Simulation summary

Q: What does r2SCAN+U+rVV10 give for ZrGeO₃ (space group R3̄, rhombohedral)?
A: The D_calc is 4.52 g cm⁻³ and the ΔE vs. competing phases is 288 meV atom⁻¹.

Q: What does r2SCAN meta-GGA give for Tl₂Ti₄O₉ (space group C2/m, monoclinic)?
A: The heat of formation is -2.83 eV atom⁻¹.

Task: estimate the r2SCAN meta-GGA result for the (11-1) surface of CuGe2As3 (space group Cc).
Answer: E_surf 0.71 J m-2

Q: What does r2SCAN+U with the gap of HSE06, with independent particles give for Ba2SrY2Cu2PtO10 (space group C2/m)?
A: The 248 nm k value of the film is 0.20 and the 248 nm refractive index (RI) of the film is 2.39.

Q: What does DFT (PBEsol) give for the (202̄1) YRu₃B₂ surface (space group P6/mmm, hexagonal)?
A: The E_surf is 2.48 J m-2.

Q: What does DD-RSH-CAM with spin-orbit coupling give for CaSn2O5 (space group Pbam)?
A: The calculated energy by which the lowest direct gap exceeds the band gap with the DD-RSH-CAM functional is 0.20 eV.

Task: estimate the Boltzmann equation in the hybrid HSE06 result for MgO (space group Fm3̄m, cubic) (temperature: 300).
Answer: HSE06-BTE ⟨κ_l⟩ at room temperature 54.32 W/(m·K), HSE06-BTE phonon thermal conductivity at room temperature, minimised over all directions 54.32 W/(m·K), highest-to-lowest directional ratio of lattice thermal conductivity κ_l at room temperature obtained by solving the BTE with HSE06 1.00, avg. phonon linewidth/frequency (300 K, BTE, HSE06) 0.80 % and ratio of coherences' conductivity κ_C to total lattice thermal conductivity at room temperature (Boltzmann equation, HSE06) 0.43 %
Measurements on it find a thermal conductivity of 36 W/(m K) (cubic).

Q: What does linear response in r2SCAN give for ordered Zr₀.₅Ti₀.₅N (space group R3̄m, rhombohedral)?
A: The EPC constant λ is 0.82.